Calculated properties

Compound; Space group; System; Method; d_min(Au–N), q = +1 [angstrom]; d_min(Au–N), q = 0 [angstrom]; d_min(Au–N), q = -1 [angstrom]
ordered Ga0.125Al0.875N; #8; interstitial Au (Au_i), alloy with an ordered atomic arrangement; DFT (r2SCAN); 1.96; 2.07; 2.14